Computed values

Task: estimate the r2SCAN+rVV10 result for a surface Si atom (bonded to 3 Si, and to In of the adsorbate; 0.2 Å below the adsorbate-free surface's top heavy atom; one of 2 alike) beside intact adsorbed InCl3 on pristine p(2×2)-reconstructed Si(100) with buckled dimers (θ = 0.85 nm⁻²) (remark: partly dissociated, with a bond stretched by over 18%; at best metastable, as a reacted form is lower).
Answer: length of the shortest silicon–silicon bond 2.37 Å, max. Si-Si bond distance 2.43 Å and Si(surface)-In(adsorbate) bond distance 2.79 Å